initially clean Ag(111) after adsorption of 13.9 S atoms per nm², lateral cell area of 0.86 nm²; r2SCAN+rVV10 (remark: a rebuilt layer, which a real surface needn't reach; from a provisional projection); average ICOHP per intact Ag–Ag back bond before the surface is modified, for a lifted surface Ag that goes on to bind 2 added S -0.60 eV; bond-averaged ICOHP of the back bonds to Ag left intact by the modification (modified surface, outwardly displaced surface Ag bound to 2 added S) -0.42 eV